Q: What does PET-OMat-S (machine-learned potential) give for Ni5Al3 (space group Cmmm) (-2% biaxial strain in the (001) plane)?
A: The energy relative to the unstrained structure is 8.489 meV atom⁻¹ and the direction-averaged in-plane stress σ_ip (positive for tension) is -5.899 GPa.